Relaxed structures from a DFT study of the aqueous equilibrium [Hf(H3SiO4)(OH)5]²⁻ + H4SiO4 ⇌ [Hf(H3SiO4)2(OH)4]²⁻ + H2O; ligand, in any protonation state: silicate

They can include metastable forms and fragments. Learned potentials proposed many of the starting structures.

A dissolved species (10 H, 1 Hf, 12 O and 2 Si atoms, charge -2, singlet), relaxed in B3LYP-D4 in a continuum of water:
25
pbc="F F F"
Hf 0.57 -0.979 0.923
O -0.803 0.677 0.758
Si -2.319 0.615 0.21
O -3.148 2.038 0.285
O -2.288 0.138 -1.371
O -3.212 -0.405 1.145
O 2.028 0.358 0.176
Si 1.827 1.488 -0.946
O 0.767 2.638 -0.406
O 1.289 0.776 -2.336
O 3.163 2.378 -1.319
O -0.024 -1.253 -1.173
O 1.238 -0.612 2.845
O 1.677 -2.706 0.727
O -1.135 -1.984 1.67
H 0.779 -0.049 -2.091
H 1.688 -3.216 -0.094
H -2.602 -1.135 1.454
H 0.068 2.168 0.11
H 0.094 -2.137 -1.547
H 2.019 -0.063 2.995
H -2.912 2.724 -0.356
H -1.143 -2.951 1.659
H 3.867 1.938 -1.817
H -1.487 -0.446 -1.502

A dissolved species (12 H, 1 Hf, 13 O and 2 Si atoms, charge -2, singlet), relaxed in B3LYP-D4 in a continuum of water:
28
pbc="F F F"
Hf 0.739 -0.972 0.55
O -1.209 -1.672 0.17
Si -2.566 -0.819 0.03
O -2.787 0.099 1.38
O -3.949 -1.711 -0.078
O -2.493 0.117 -1.333
O 0.062 0.766 -0.781
Si 0.453 2.316 -0.589
O -0.2 3.347 -1.702
O 2.096 2.472 -0.678
O -0.147 2.856 0.846
O -0.194 0.467 1.925
O 2.575 0.045 0.282
O 1.501 -2.908 0.219
O 1.227 -1.624 2.477
O 0.959 -1.263 -1.958
H -1.574 0.492 -1.36
H 1.484 -3.174 -0.71
H 0.03 0.252 2.841
H -0.223 2.053 1.445
H 1.691 -2.472 2.435
H 3.295 -0.202 0.878
H -1.882 0.331 1.742
H 1.888 -1.247 -2.237
H 0.176 3.331 -2.594
H -4.109 -2.184 -0.908
H 2.497 1.623 -0.329
H 0.659 -0.319 -1.964

A dissolved species (10 H, 1 Hf, 12 O and 2 Si atoms, charge -2, singlet), relaxed in B3LYP-D4 in a continuum of water:
25
pbc="F F F"
Hf -0.178 -0.759 0.589
O 1.413 0.428 1.278
Si 2.883 0.533 0.629
O 2.748 1.129 -0.905
O 3.957 1.486 1.439
O 3.596 -0.955 0.649
O -1.566 0.83 0.606
Si -2.464 1.311 -0.638
O -3.361 0.026 -1.169
O -1.497 1.903 -1.837
O -3.5 2.557 -0.338
O -1.593 -1.917 -0.489
O 1.261 -2.297 0.448
O 0.366 0.024 -1.389
O -0.794 -1.379 2.457
H 1.878 0.8 -1.278
H 3.832 2.444 1.38
H 2.879 -1.642 0.563
H -2.86 -0.817 -0.983
H -0.69 1.315 -1.857
H -4.271 2.371 0.218
H -1.951 -2.693 -0.037
H 1.113 -3.066 -0.118
H 0.374 -0.631 -2.101
H -1.576 -1.001 2.882

A dissolved species (10 H, 1 Hf, 12 O and 2 Si atoms, charge -2, singlet), relaxed in B3LYP-D4 in a continuum of water:
25
pbc="F F F"
Hf -0.878 -0.127 -0.338
O 0.495 -1.573 -1.008
Si 1.787 -1.294 -1.928
O 2.86 -0.343 -1.114
O 2.681 -2.618 -2.33
O 1.287 -0.576 -3.332
O -0.69 -0.643 1.691
Si -0.401 0.365 2.912
O -1.604 1.492 2.99
O 1.078 1.065 2.688
O -0.408 -0.314 4.414
O 0.907 1.107 0.019
O -2.443 -1.417 -0.716
O -2.12 1.439 0.35
O -0.84 0.725 -2.283
H 2.315 0.318 -0.598
H 2.295 -3.243 -2.961
H 0.465 -0.042 -3.145
H -1.943 1.644 2.064
H 1.205 1.178 1.701
H 0.344 -0.876 4.65
H 0.867 2.003 -0.343
H -3.339 -1.219 -0.413
H -2.253 2.233 -0.186
H -1.668 0.717 -2.783

A dissolved species (10 H, 1 Hf, 12 O and 2 Si atoms, charge -2, singlet), relaxed in B3LYP-D4 in a continuum of water:
25
pbc="F F F"
Hf 1.151 -0.317 -0.697
O 1.692 0.435 1.195
Si 0.741 1.195 2.245
O 1.485 1.797 3.587
O 0.083 2.527 1.533
O -0.425 0.145 2.775
O -0.69 -0.948 0.25
Si -2.175 -0.791 -0.358
O -2.272 -1.626 -1.779
O -3.393 -1.323 0.617
O -2.515 0.809 -0.559
O 0.025 1.543 -0.963
O 2.634 0.627 -1.787
O 2.241 -2.02 -0.269
O 0.272 -1.195 -2.414
H 1.782 1.164 4.255
H 0.005 2.355 0.552
H -0.681 -0.425 2.009
H -1.373 -1.574 -2.218
H -3.496 -2.28 0.721
H -1.657 1.281 -0.76
H 0.286 2.117 -1.696
H 3.42 0.12 -2.034
H 2.3 -2.731 -0.921
H 0.559 -0.886 -3.284

A dissolved species (10 H, 1 Hf, 12 O and 2 Si atoms, charge -2, singlet), relaxed in B3LYP-D4 in a continuum of water:
25
pbc="F F F"
Hf -0.909 1.221 -0.539
O 1.518 -0.354 1.749
Si 2.139 0.644 0.652
O 1.014 1.689 0.106
O 2.802 -0.151 -0.661
O 3.483 1.453 1.218
O -0.069 -0.651 -1.086
Si -0.347 -2.176 -0.654
O 0.02 -3.293 -1.822
O 0.547 -2.569 0.668
O -1.965 -2.377 -0.414
O -0.95 0.223 1.594
O -1.844 2.79 0.408
O -2.724 0.17 -0.819
O -0.833 2.124 -2.357
H 2.076 -0.484 -1.219
H 3.446 1.729 2.144
H 0.956 -3.516 -1.928
H 0.965 -1.772 1.126
H -2.427 -1.496 -0.515
H -1.246 0.818 2.298
H 0.038 -0.014 1.799
H -2.089 2.804 1.342
H -3.526 0.547 -0.431
H -0.075 2.642 -2.659

A dissolved species (8 H, 1 Hf, 11 O and 2 Si atoms, charge -2, singlet), relaxed in B3LYP-D4 in a continuum of water:
22
pbc="F F F"
Hf -0.075 1.167 0.418
O 1.293 -0.474 -0.347
Si 1.432 0.202 -1.81
O 0.48 1.505 -1.629
O 2.974 0.598 -2.28
O 0.948 -0.871 -2.973
O -1.623 -0.221 0.059
Si -1.659 -1.77 0.49
O -2.964 -2.627 -0.04
O -1.643 -1.869 2.142
O -0.376 -2.567 -0.17
O -1.492 2.652 0.481
O 1.499 2.357 1.047
O -0.086 0.306 2.341
H 0.37 -1.916 -0.303
H -1.07 -1.122 2.471
H -1.213 3.573 0.567
H 1.775 2.409 1.971
H 3.389 1.337 -1.812
H 0.687 0.412 2.912
H 1.175 -0.667 -3.891
H -3.822 -2.416 0.355

A dissolved species (10 H, 1 Hf, 12 O and 2 Si atoms, charge -2, singlet), relaxed in B3LYP-D4 in a continuum of water:
25
pbc="F F F"
Hf 0.837 0.333 -0.778
O 1.336 0.916 1.184
Si 1.148 0.051 2.527
O 1.54 0.812 3.935
O -0.448 -0.32 2.727
O 2.082 -1.308 2.418
O -1.028 -0.353 0.086
Si -2.485 -0.177 -0.58
O -2.51 -0.982 -2.022
O -3.746 -0.722 0.33
O -2.814 1.428 -0.771
O -0.251 2.113 -1.158
O 2.429 1.218 -1.752
O 1.894 -1.427 -0.25
O 0.1 -0.667 -2.498
H 2.48 0.951 4.12
H -0.87 -0.372 1.829
H 2.14 -1.559 1.453
H -1.582 -0.967 -2.396
H -3.829 -1.68 0.447
H -1.949 1.894 -0.952
H 0.031 2.706 -1.868
H 3.246 0.714 -1.873
H 1.806 -2.218 -0.798
H 0.443 -0.387 -3.357

A dissolved species with 12 outer waters (34 H, 1 Hf, 24 O and 2 Si atoms, charge -2, singlet), relaxed in B3LYP-D4 in a continuum of water:
61
pbc="F F F"
Hf 0.013 -1.229 0.902
O -1.431 0.306 1.096
Si -2.97 0.507 0.658
O -3.387 2.062 0.377
O -3.254 -0.412 -0.685
O -4.03 0.095 1.857
O 1.258 0.179 -0.106
Si 1.041 1.13 -1.385
O 0.527 2.628 -0.914
O -0.056 0.452 -2.407
O 2.398 1.34 -2.293
O -0.941 -1.589 -0.998
O 0.836 -0.759 2.787
O 1.436 -2.714 0.462
O -1.26 -2.626 1.775
H -0.465 -0.378 -2.007
H 2.012 -2.517 -0.292
H -3.931 -0.792 2.233
H 0.314 2.713 0.062
H -0.823 -2.483 -1.356
H 1.646 -1.261 2.982
H -2.904 2.554 -0.337
H -1.442 -2.496 2.721
H 3.175 1.746 -1.827
H -2.448 -0.966 -0.924
O 3.579 0.606 1.225
H 3.227 1.085 2.004
H 2.75 0.395 0.717
O 2.227 1.717 -5.026
H 2.321 1.574 -4.056
H 2.993 1.269 -5.414
O -2.043 3.389 -1.56
H -2.087 4.347 -1.425
H -1.095 3.154 -1.415
O 3.505 -2.096 2.254
H 2.802 -2.42 1.642
H 3.666 -1.181 1.941
O -2.442 -4.569 0.447
H -2.537 -5.332 1.034
H -2.043 -3.844 1.018
O -1.157 -1.421 4.508
H -0.373 -1.159 3.954
H -0.786 -1.941 5.236
O -0.048 -4.582 -1.036
H -0.897 -4.673 -0.548
H 0.494 -3.992 -0.462
O -4.079 0.768 -3.084
H -3.786 0.369 -2.236
H -3.247 1.022 -3.54
O 1.857 1.662 3.189
H 1.937 1.848 4.136
H 1.434 0.754 3.119
O -0.201 2.687 1.639
H 0.552 2.457 2.231
H -0.686 1.831 1.53
O -1.652 1.49 -4.335
H -1.027 1.129 -3.658
H -1.48 0.971 -5.134
O 4.449 2.265 -0.783
H 4.339 3.192 -0.521
H 4.224 1.738 0.026

A dissolved species with 12 outer waters (34 H, 1 Hf, 24 O and 2 Si atoms, charge -2, singlet), relaxed in B3LYP-D4 in a continuum of water:
61
pbc="F F F"
Hf -0.414 -1.124 -0.103
O -2.067 0.173 -0.241
Si -3.412 0.008 -1.117
O -4.366 1.346 -1.09
O -3.006 -0.3 -2.684
O -4.334 -1.208 -0.489
O 0.814 0.594 -0.289
Si 0.751 1.85 -1.309
O -0.3 3.014 -0.786
O 0.279 1.315 -2.794
O 2.178 2.639 -1.472
O -0.538 -1.182 -2.242
O -0.178 -1.006 1.991
O 1.098 -2.572 -0.298
O -1.936 -2.587 0.12
H -0.06 0.377 -2.741
H 1.707 -2.614 0.462
H -3.728 -1.928 -0.198
H -0.773 2.832 0.071
H 0.07 -1.788 -2.699
H -0.88 -1.478 2.477
H -3.898 2.138 -1.465
H -1.64 -3.494 -0.075
H 2.89 2.172 -1.98
H -2.092 -0.695 -2.736
O -2.603 -2.514 2.719
H -2.435 -2.573 1.736
H -3.309 -1.857 2.809
O -4.549 2.493 1.529
H -3.574 2.516 1.637
H -4.651 2.082 0.646
O 0.116 1.322 3.169
H 0.029 0.403 2.757
H -0.177 1.225 4.087
O 2.69 2.207 2.896
H 3.153 2.065 3.735
H 1.76 1.904 3.06
O -0.205 -4.952 -0.512
H 0.335 -4.124 -0.408
H -0.047 -5.455 0.3
O 5.312 0.143 -0.655
H 4.561 0.223 -0.007
H 6.019 0.698 -0.293
O -2.77 3.325 -2.089
H -3.046 4.23 -1.881
H -1.877 3.233 -1.68
O 4.107 1.288 -2.811
H 4.732 1.866 -3.273
H 4.625 0.879 -2.071
O 2.359 -2.015 2.37
H 1.413 -1.728 2.359
H 2.801 -1.254 1.93
O 3.185 0.272 0.996
H 3.127 0.981 1.68
H 2.339 0.367 0.486
O 1.834 -2.882 -2.857
H 1.654 -2.82 -1.88
H 1.693 -3.815 -3.076
O -1.74 2.296 1.358
H -1.899 1.462 0.838
H -1.131 2.026 2.084
